Calculated properties

1. monoclinic Sr₂CoMoO₆ (C2/m, no. 12): r2SCAN+U hole effective mass at 13 degrees from the crystallographic a direction 3.5 mₑ, hole effective mass along the b axis 7.5 mₑ, hole eff. mass (13° from ab-plane normal) 9.5 mₑ